r²SCAN run on Ti-Mn-Fe-Ga compound TiMnFeGa (F-43m, no. 216) finished: ⟨V_Bader⟩(Ti) = 10.6 Å3, ⟨V_Bader⟩(Mn) = 13.8 Å3, ⟨V_Bader⟩(Fe) = 14.7 Å3, ⟨V_Bader⟩(Ga) = 15.6 Å3
r²SCAN run on h-ZrRuAs finished: ⟨V_Bader⟩(Zr) = 13.6 Å3, ⟨V_Bader⟩(Ru) = 17.6 Å3, ⟨V_Bader⟩(As) = 18.0 Å3
r²SCAN run on Pt-Zn-Ga compound Pt8Zn2Ga (C2/m, no. 12) finished: ⟨V_Bader⟩(Pt) = 16.7 Å3, ⟨V_Bader⟩(Zn) = 9.9 Å3, ⟨V_Bader⟩(Ga) = 10.4 Å3
r²SCAN run on Y-Cu-Ga compound Y2Cu2Ga (Immm, no. 71) finished: ⟨V_Bader⟩(Y) = 16.9 Å3, ⟨V_Bader⟩(Cu) = 20.2 Å3, ⟨V_Bader⟩(Ga) = 23.6 Å3
r²SCAN run on (NH4)3Ga2(PO4)3 (C2/c, no. 15) finished: ⟨V_Bader⟩(N) = 15.9 Å3, ⟨V_Bader⟩(H) = 2.6 Å3, ⟨V_Bader⟩(Ga) = 7.7 Å3, ⟨V_Bader⟩(P) = 2.8 Å3, ⟨V_Bader⟩(O) = 15.6 Å3
r²SCAN run on Sc2Si (P-62m) finished: ⟨V_Bader⟩(Sc) = 13.5 Å3, ⟨V_Bader⟩(Si) = 34.1 Å3
r²SCAN run on Ta6NbRu (I4/mmm) finished: ⟨V_Bader⟩(Ta) = 17.0 Å3, ⟨V_Bader⟩(Nb) = 15.9 Å3, ⟨V_Bader⟩(Ru) = 20.2 Å3
r2SCAN+rVV10 run on BaLaAlTe4 (barium lanthanum aluminum telluride) (P21/m, no. 11) finished: ⟨V_Bader⟩(Ba) = 29.3 Å3, ⟨V_Bader⟩(La) = 24.2 Å3, ⟨V_Bader⟩(Al) = 7.5 Å3, ⟨V_Bader⟩(Te) = 46.8 Å3
r²SCAN run on Y7CoSe5 (Cmc21) finished: ⟨V_Bader⟩(Y) = 18.2 Å3, ⟨V_Bader⟩(Co) = 38.0 Å3, ⟨V_Bader⟩(Se) = 31.4 Å3
r²SCAN run on Sc4ZrN5 (Immm) finished: ⟨V_Bader⟩(Sc) = 8.8 Å3, ⟨V_Bader⟩(Zr) = 10.9 Å3, ⟨V_Bader⟩(N) = 13.8 Å3
r²SCAN run on Ti-Nb-In compound Ti4Nb2In3 (C2/m, no. 12) finished: ⟨V_Bader⟩(Ti) = 14.6 Å3, ⟨V_Bader⟩(Nb) = 19.5 Å3, ⟨V_Bader⟩(In) = 24.2 Å3
r²SCAN run on Bi3TiTaO9 (bismuth titanium tantalum oxide) (P21, no. 4) finished: ⟨V_Bader⟩(Bi) = 17.8 Å3, ⟨V_Bader⟩(Ti) = 7.1 Å3, ⟨V_Bader⟩(Ta) = 9.2 Å3, ⟨V_Bader⟩(O) = 12.9 Å3
r²SCAN run on NaCd2OsO6 (sodium cadmium osmium oxide) (P21/c, no. 14) finished: ⟨V_Bader⟩(Na) = 7.8 Å3, ⟨V_Bader⟩(Cd) = 14.8 Å3, ⟨V_Bader⟩(Os) = 9.2 Å3, ⟨V_Bader⟩(O) = 13.0 Å3
r²SCAN run on Ta-Nb-W compound Ta6NbW3 (P21/m, no. 11) finished: ⟨V_Bader⟩(Ta) = 16.3 Å3, ⟨V_Bader⟩(Nb) = 16.8 Å3, ⟨V_Bader⟩(W) = 19.5 Å3
r²SCAN run on LiIn2S3Br (R-3m, no. 166) finished: ⟨V_Bader⟩(Li) = 3.9 Å3, ⟨V_Bader⟩(In) = 15.5 Å3, ⟨V_Bader⟩(S) = 30.7 Å3, ⟨V_Bader⟩(Br) = 34.6 Å3
r²SCAN run on NbPtB (niobium platinum boride) (Cmcm, no. 63) finished: ⟨V_Bader⟩(Nb) = 11.7 Å3, ⟨V_Bader⟩(Pt) = 17.7 Å3, ⟨V_Bader⟩(B) = 8.6 Å3